Computed values

When BiSb3S6 (P21/m) is calculated with Kwant, on bands from HSE06 with spin-orbit coupling (remark: or more, for an indirect gap, without phonons), the area-specific tunnel resistance at V = 0 is 5 log₁₀ of Ω cm².

We ran Kwant, on bands from HSE06 with spin-orbit coupling on AlSiP (R3m, #160) (plane: (0 1 2), donors: 5, acceptors: 5, bias: 0.3) (remark: or more, for an indirect gap, without phonons) and found that its area-specific tunnel resistance at V = 0 is 5 log₁₀ of Ω cm².